1. Cl6 Er1 Na3 (space group P2$_1$/c): r²SCAN+rVV10 and r²SCAN dominant Raman mode frequency 281 cm-1, area percentage of the strongest Raman peak 17, differential Raman cross section per unit volume of the strongest line 18 ×10⁻⁹ per cm per sr, total Raman scattering efficiency 110 ×10⁻⁹ per cm per sr, ⟨ε$_∞$⟩ 2.69
2. As1 Cu2 Ge2 P3 (space group C2): r2SCAN meta-GGA average phonon frequency of the Cu atoms 163 cm-1, average phonon frequency of the Ge atoms 179 cm-1, average phonon frequency of the As atoms 170 cm-1, average phonon frequency of the P atoms 290 cm-1
3. As1 Li2 Na1 O4 (space group Pmn2$_1$), hole transport: HSE06 with spin–orbit coupling (remark: The holes are so heavy that they may hop rather than move in bands, which the calculation assumes) Seebeck coefficient (1e+18 cm⁻³ doping, 300 K) 732 μV/K, Seebeck coefficient (1e+19 cm⁻³ doping, 300 K) 534 μV/K, Seebeck coefficient (1e+20 cm⁻³ doping, 300 K) 341 μV/K, Seebeck coefficient (1e+21 cm⁻³ doping, 300 K) 172 μV/K
4. Ca2MnGeO6 (space group P21/c), at 600 K: r²SCAN+U κ$_L$ ∥ a (within one 100 nm grain) 3.4 W/(m K), intragranular κ$_{lat}$ along the b axis (grain size 100 nm) 3.4 W/(m K), grain-interior phonon thermal conductivity parallel to c at 100 nm grain size 3.6 W/(m K)